Computed values

Calculations on AgAsIn₂Se₂ (space group I-4m2) with r²SCAN+rVV10 yield a mean Bader effective charge QB of Ag of 0.32 e, a mean Bader effective charge QB of In of 0.99 e, a mean Bader effective charge QB of As of -0.83 e and a mean Bader effective charge QB of Se of -0.74 e.
With r2SCAN, we obtain for Zr4MoZn3 (space group P4/mmm) a mean Bader effective charge QB of Zr of 1.11 e, a mean Bader effective charge QB of Mo of -1.25 e and a mean Bader effective charge QB of Zn of -1.06 e.